formula & space group & system & theory & remark & heat of formation [eV atom⁻¹] & expt. \\
\hline
monoclinic Mg2P4SiSn & #5 & - & MACE-MPA-0 (machine-learned potential) & - & -0.39 & - \\
rhombohedral KLiNb2O6 & #155 & - & GGA-PBE & doubtful: it includes the strain energy of another functional's geometry & -2.44 & - \\
2H-SiC & P63mc & started as wurtzite & GGA-PBEsol & doubtful: it includes the strain energy of another functional's geometry & -0.27 & SiC (phase not stated): formation enthalpy = -15 kcal/mol (298 K) \\
Ga2AlSbAs2 & Cm & - & r²SCAN & - & -0.40 & - \\
monoclinic BiNaO6Ti2 & #12 & - & LDA & doubtful: it includes the strain energy of another functional's geometry & -2.65 & - \\
monoclinic Al3GaIn2N6 & #8 & - & PET-OMat-S (machine-learned potential) & - & -0.76 & - \\
HfZr3Se8 & C222 & - & r²SCAN & - & -1.43 & - \\
TeO2 & P42/mnm & - & PW91 & doubtful: it includes the strain energy of another functional's geometry & -0.82 & TeO2 (P41212): formation enthalpy = -77.69 kcal/mol (298 K) \\
hexagonal Fe4Sb2Zr3 & #189 & - & GGA-PBE & doubtful: it includes the strain energy of another functional's geometry & -0.29 & - \\
hexagonal HgIn5 & #187 & - & r²SCAN & - & 0.02 & - \\
cubic AlNbRu2 & #225 & - & SevenNet-l3i5 (machine-learned potential) & - & -0.65 & - \\
CrFePtPd & Pmm2 & - & rSCAN & - & -0.24 & - \\
orthorhombic BMo3 & #63 & - & r²SCAN & doubtful: it includes the strain energy of another functional's geometry & -0.18 & - \\
cubic TaV2W & #225 & - & GGA-PBE & - & -0.01 & - \\
cubic Si3Sn & #225 & - & GGA-PBEsol & - & 0.49 & - \\
Ba2BiTaO6 & C2/m & - & GGA-PBEsol & - & -2.62 & - \\